First-principles data

InGaZnO<sub>4</sub> in a low-density amorphous state at 4.75 g/cm³, O atom (neighbours Ga at 1.85 Å (which has 5 O), Ga at 1.85 Å (4 O), Zn at 2.08 Å (4 O)), non-defective cell, melt-quench realization 6, spectrum broadened by 1 eV, photon energies calibrated using the experimental ZnO peak
functional: LAK with a full core hole on r2SCAN geometries
remark: such values missed their lab check; a learned potential made the glass
O K-edge XANES onset energy at σ = 0.25 Mb: 532.26 eV
E<sub>centroid</sub> (O K-edge XAS, 528–548 eV): 538.69 eV
energy of the 1st of 3 peaks in the oxygen K-edge X-ray absorption spectrum: 534.6 eV
photon energy of O K-edge absorption peak 2 of 3: 538.8 eV
O K-edge absorption peak energy (3rd of 3 peaks): 545.7 eV

non-crystalline Ga-Zn oxide of metal composition Ga:Zn = 2:1, O atom (neighbours Ga at 1.81 Å (which has 4 O), Ga at 1.87 Å (4 O), Ga at 1.92 Å (5 O)), non-defective cell, melt-quench realization 7, spectrum broadened by 1 eV, photon energies calibrated using the experimental ZnO peak
functional: r2SCAN with a full core hole
remark: such values missed their lab check; a learned potential made the glass
O K-edge XANES onset energy at σ = 0.25 Mb: 532.77 eV
E<sub>centroid</sub> (O K-edge XAS, 528–548 eV): 539.25 eV
energy of the 1st of 4 peaks in the oxygen K-edge X-ray absorption spectrum: 534.9 eV
photon energy of O K-edge absorption peak 2 of 4: 537.8 eV
O K-edge absorption peak energy (3rd of 4 peaks): 540.8 eV
photon energy of the 4th of 4 absorption maxima at the oxygen K edge: 542.9 eV